First-principles data

| compound | symmetry | system | functional | remark | result |
|---|---|---|---|---|---|
| VCu3Zn2 | P4/mmm | - | r2SCAN | - | hull distance 43 meV atom⁻¹ |
| Ac3ZnGe | C2/m | - | r2SCAN | - | DOS spin polarization at E_F -6 % |
| monoclinic La2SiO5 (lanthanum monosilicate) | C2/c | n-type carriers | HSE06+SOC | - | Seebeck coefficient at 300 K and a carrier concentration of 1e+21 cm⁻³ 1 μV/K |
| rhombohedral Mg4AuZn3 | R-3m | - | r2SCAN | - | main component V_zz of the EFG tensor at Au 1.43 ×10²¹ V/m²; (V_xx − V_yy)/V_zz at the Au site 0.00; Au NQCC (absolute value) 18.9 MHz; highest nuclear quadrupole resonance frequency of gold 9.47 MHz |
| monoclinic Fe6O7F5 | Pm | - | r2SCAN+U shifted to the HSE06 gap | - | optical absorption coefficient for vertical transitions at a wavelength of 589 nm 6.2 per μm |
| Hf3CrAl3Ge2 | P-62m | - | r2SCAN+SOC | - | MAE density 0.057 MJ/m³; MCA energy 0.054 meV per magnetic atom |
| Ti2O2F3 | Cc | - | r2SCAN+U shifted to the HSE06 gap | - | principal refractive index at 589 nm (4° from a) 2.10; refractive index at 589 nm nearly normal to the ab plane 2.42 |
| orthorhombic CaRhIn4 | Pmma | free holes | HSE06+SOC | - | Seebeck coefficient at 600 K and a carrier concentration of 1e+18 cm⁻³ 2 μV/K; Seebeck coefficient at 600 K and a carrier concentration of 1e+19 cm⁻³ 2 μV/K; Seebeck coefficient at 600 K and a carrier concentration of 1e+20 cm⁻³ 2 μV/K; Seebeck coefficient at 600 K and a carrier concentration of 1e+21 cm⁻³ 1 μV/K |
| tetragonal VCoNiZn | P4mm | - | r2SCAN+SOC | - | Ni orbital magnetic moment (spin quantization axis along c) 0.024 μB |
| Sr3IrC4 | C2/m | - | r2SCAN | - | VLT (10 nm film) 48 % |
| monoclinic TiSn9O20 | C2/m | Cl atom occupying an O lattice site (Cl_{O}), 4i position, fractional coordinates 0.06, 0, 0.25 | r2SCAN with HSE06 band edges | further charges may be stable | donor ionization energy (0/+) 0.33 eV |
| cubic TiCrIrAl | F-43m | - | r2SCAN+SOC | - | m_orb(Cr) for M ∥ [1 −1 1] 0.067 μB; m_orb(Ti) for M ∥ [110] -0.008 μB; m_orb(Cr) for M ∥ [110] 0.057 μB |